compound, symmetry, case, method, result
Pd3Se2, R32, -, r²SCAN, unit cell dimension a 6.457 Å; c-axis length 7.852 Å; ρ_calc 8.384 g cm⁻³; avg. NN distance rNN 2.544 Å
C20F14N4, P-1, at 3 GPa, r2SCAN+D3(BJ), unit cell dimension a 6.496 Å; b-axis lattice constant 7.693 Å; c-axis length 8.281 Å; ρ_calc 2.308 g cm⁻³; avg. NN distance rNN 1.332 Å; mean first-shell distance at the F site 1.321 Å
SrMgAg₂In₂, P3̄m1, -, r²SCAN, unit cell dimension a 4.758 Å; c-axis length 7.614 Å; ρ_calc 6.200 g cm⁻³; avg. NN distance rNN 2.936 Å
MgLaPtIn₃, Pmma, -4.5% equibiaxial strain in (001), r²SCAN, unit cell dimension a 7.986 Å; b-axis lattice constant 4.202 Å; c-axis length 7.891 Å; ρ_calc 8.816 g cm⁻³; avg. NN distance rNN 2.780 Å; minimum first-shell coordination distance d_min of Mg 2.578 Å